1. RbScCr2O8 (space group C2/m, monoclinic), neutral Li_{i}, pure-element reservoirs, 36-atom supercell: HSE06 hybrid DFT energy of formation -2.47 eV